Simulation summary

Crystal	Symmetry	Method	C46 [GPa]
Li$_3$YB$_2$O$_6$	P2$_1$/c	r2SCAN meta-GGA	-0.7